Q: What does r²SCAN molecular dynamics give for the recoil ejection of ZrF from the surface of fluorinated m-ZrO$_2$(001), 7.5 F nm⁻² in bridging sites (12.28 eV recoil along the outward surface normal applied to ZrF as a unit, bridging ligands included, 4 Zr-O, 1 Zr-F and 1 F-Zr surface bonds, Zr 1.14 Å beneath the topmost atom, 1.07 nm² supercell, T = 0 K, single MD trajectory, fragment taken as the kicked atoms with any ligands carried along, less any that detached) (remark: may be off, as the trajectory didn't conserve energy well)?
A: The rise of the departing fragment (at 149.72 fs) is 3.50 Å and the rise of the departing fragment (at 212.71 fs) is 4.02 Å.

Task: estimate the harmonic transition-state theory on optB88-vdW//rev-vdW-DF2 result for the reaction CH3C(CH2)NC(CH2)NCH(CH2)CH2* → CH2CH(CH2)NC(CH2)NC(CH2)CH2* + H* on Ni/Si-terminated NiSi(010) (axes b < a < c) (remark: the same calculation in rev-vdW-DF2 missed its lab check on barriers).
Answer: log10 of the forward rate constant in s⁻¹ (200 °C) 5.2, log10 of the forward rate constant in s⁻¹ (300 °C) 6.3, log10 of the forward rate constant in s⁻¹ (400 °C) 7.1 and log10 of the backward rate constant in s⁻¹ (300 °C, per site at unit coverages) 5.6

Task: estimate the r²SCAN+rVV10 result for F-for-OH exchanged Si(111) (2.6 per nm²) starting from one OH on every top Si (1.15 nm² slab cell) (remark: from a provisional projection).
Answer: mean F-Si ICOHP (added F bonded to 1 Si) -7.89 eV and mean F-Si bond order ICOBI (added F bonded to 1 Si) 0.64

Task: estimate the r2SCAN meta-GGA result for polar orthorhombic Hf$_{0.5}$Zr$_{0.5}$O$_2$ (space group 29) with cation-site Pr at 12.5% and compensating O vacancies on 3.12% of the O sublattice (fully relaxed Hf$_{14}$Zr$_{14}$Pr$_4$O$_{62}$ supercell, one special quasi-random structure) (remark: not checked against measurements).
Answer: lattice constant a 5.309 Å, lattice constant b 5.115 Å and lattice constant c 5.172 Å

Task: estimate the optB88-vdW//rev-vdW-DF2 result for SiH2 adsorbed on Si-terminated Mo3Si(110) precovered with 4.4 Cl per nm² (1.35 nm² cell) (remark: the same calculation in rev-vdW-DF2 missed its lab check on clean surfaces).
Answer: formation energy (against SiH4(g) and H2(g)) -1.09 eV and change in adsorption energy from the clean surface (positive if weaker) -0.23 eV

Task: estimate the r²SCAN+rVV10//rev-vdW-DF2 result for SiHCl$_3$* → SiCl$_3$* + H* on Si-terminated RhSi(011) (MnP type, b < a < c) with 7.6 Cl nm⁻² preadsorbed (slab cell with a surface area of 1.58 nm²) (remark: the same calculation in rev-vdW-DF2 missed its lab check on clean surfaces' barriers; the layer rearranges into a higher form than its reference, and a lower one may exist; it binds differently on the clean surface).
Answer: energy of the transition state less that on the clean surface, both relative to the gas 1.13 eV

Task: estimate the DD-r²SCAN result for the complex formed by zinc replacing aluminum and interstitial hydrogen (Zn$_{Al}$–H$_{i}$) in α-Al$_2$O$_3$ [R$\bar{3}$c] (lowest formation energy configuration for each q) (remark: not checked against measurements).
Answer: transition level above valence band (+1/0) 1.53 eV, pressure coefficient of the transition level's height above the valence band (+1/0) -10 meV/GPa and pressure coefficient of the transition level's depth below the conduction band (+1/0) 60 meV/GPa

Task: estimate the PBEsol ΔSCF on r²SCAN+rVV10 geometries result for a surface Hf atom (bonded to 4 O and 2 H, and to Si of the adsorbate; 0.8 Å below the adsorbate-free surface's top heavy atom) beside intact adsorbed SiH4 on bare monoclinic HfO2(001) (coverage 0.95 per nm²) (remark: its lab check passed, but had no case like this; the surface is metastable, as it has a lower form; at best metastable, as a reacted form is lower; a bond of the surface opens; less sure for a transition metal in a compound).
Answer: core-level Hf 4f7/2 binding-energy shift (relative to the substrate's own line) -0.08 eV

Q: What does RPBE give for Mn_3 cluster adsorbed on Ta(110) (most favorable adsorption geometry found, cluster unreacted with the surface) (remark: the same calculation in r2SCAN+rVV10 missed its lab check)?
A: The binding energy per atom against isolated adatoms (positive if bound) is 0.08 eV, the energy to detach one atom as an isolated adatom is 0.19 eV and the binding energy per atom against free atoms (positive if bound) is 3.09 eV.

Task: estimate the r²SCAN molecular dynamics result for one impact of a neutral 50 eV Ar atom on clean W(110) (polar angle of incidence 55°, impact parameters of 1.28 Å and 1.59 Å with respect to two first-layer W atoms, surface temperature 0 K, depth counted downward from the top host atom) (remark: one trajectory, not a mean).
Answer: gain in potential energy (at 0.8 fs) -0.03 eV, gain in potential energy (at 5 fs) -0.03 eV, gain in potential energy (at 9.2 fs) -0.01 eV, gain in potential energy (at 13.4 fs) 0.09 eV, gain in potential energy (at 17.6 fs) 0.40 eV and gain in potential energy (at 21.8 fs) 0.98 eV

Q: What does r2SCAN meta-GGA give for an O atom (bonded to 2 Ga and 1 Zn; 2.87 Å from the defect) at an O vacancy (charge 0; the missing O was bonded to 2 Ga and 1 Zn; nearest metals Ga at 1.3 Å, Zn at 1.8 Å, Ga at 2.4 Å, Ga at 2.9 Å and Zn at 3.5 Å) in amorphous oxide of Ga and Zn in the atomic ratio 5:1 (remark: such values missed their lab check; a learned potential made the glass)?
A: The quadrupole coupling C_Q of ¹⁷O is 5.97 MHz and the field-gradient asymmetry η is 0.36.

Task: estimate the detailed balance with unit sticking on r²SCAN+rVV10//rev-vdW-DF2 result for SiCl$_3$OCH$_3$ on the Si-terminated ZrSi$_2$(021) surface (axes c < a < b) (remark: the same calculation in rev-vdW-DF2 missed its lab check on binding energies; an adsorbed state has a lower form, perhaps behind a barrier).
Answer: log10 of the desorption rate constant in s⁻¹ (200 °C) 12.5, log10 of the desorption rate constant in s⁻¹ (300 °C) 13.2 and log10 of the desorption rate constant in s⁻¹ (400 °C) 13.6